DFT results

AlNi3 [#221], L12, pulled along [100], free to relax laterally and in shear by DFT (PBEsol) (remark: past the first instability in PBEsol) → smallest nickel–nickel separation at maximum stress between atoms that were neighbours at zero strain 2.34 angstrom, maximum Ni-Ni distance at maximum stress among pairs that are neighbors at zero strain 2.90 angstrom, min. Ni-Al distance at max. stress (neighbors defined at zero strain) 2.34 angstrom, max. Ni-Al interatomic distance at max. stress (zero-strain neighbor list) 2.90 angstrom